Calculated properties

crystal	symmetry	theory	remark	net magnetic moment [μB per atom]
SrLuCuS3	Cmcm	r²SCAN+rVV10	-	0.00
alpha-sodium metathioantimonite	-	r2SCAN	-	0.00
rhombohedral ordered Ba0.5Sr0.5O	R-3m, No. 166	r²SCAN0	-	0.00
Y3Zn11	Immm	r2SCAN	-	0.00
tetragonal zinc manganese oxide (ZnMn2O4)	I4_1/amd, No. 141	HSE06	-	0.00
orthorhombic Mn4FeGa	Cmmm, No. 65	r2SCAN	-	0.00
orthorhombic ZrTaN3	Pnma, No. 62	r2SCAN	-	0.00
rhombohedral Cs2Pt2Cd	R-3m, No. 166	r²SCAN+rVV10	-	0.00
tetragonal SrAgSn3	I4mm, No. 107	r²SCAN+rVV10	-	0.00
Zn7PbSi8Sb4As12	P1	r²SCANh	-	0.00
Tl2HgSnSe4	I-42m	r2SCAN	-	0.00
orthorhombic SrIrIn2	Cmcm, No. 63	r²SCAN+rVV10	-	0.00
triclinic AuZr7O16	P1, No. 1	r2SCAN	the magnetic order is undecided	0.04
orthorhombic Sr2CaAlO4F	Ima2, No. 46	r2SCAN	-	0.00
cubic LiCaSb	F-43m, No. 216	r2SCAN	-	0.00
Ba3Sc2F12	P4/mbm	r2SCAN	-	0.00
tetragonal BaAgO2	P4/mmm, No. 123	r2SCAN	-	0.00
orthorhombic KCu2NbS4	Ama2, No. 40	r2SCAN	-	0.00
tetragonal ZrCoGa5	P4/mmm, No. 123	r²SCAN+rVV10	-	0.00
orthorhombic HfNiAs	Pnma, No. 62	r2SCAN	-	0.00
rhombohedral Ca2Hf7O16	R-3, No. 148	r2SCAN	-	0.00
orthorhombic HfTa2C3	Immm, No. 71	r2SCAN	-	0.00
Sc3S2	R-3m	r2SCAN	the magnetic order is undecided	0.19
tetragonal Eu2OsH5	I4mm, No. 107	r2SCAN	-	0.00
orthorhombic NaTlBi	Pnma, No. 62	r²SCAN+rVV10	-	0.00
Nb4AlC3	P63/mmc	r2SCAN	-	0.00
MgCo6Ge6	P6/mmm	r2SCAN	-	0.00
orthorhombic MgB2C2	Cmce, No. 64	r²SCAN+rVV10	-	0.00
tetragonal BaAgIn2Sn	I4mm, No. 107	r2SCAN	-	0.00
AcTaO4	Cmc21	r2SCAN	-	0.00
trigonal Mn3Nb6O11	P-3m1, No. 164	r²SCAN+U	the magnetic order is undecided	0.00
Ca3PbSe4	Pmmm	HSE06	-	0.00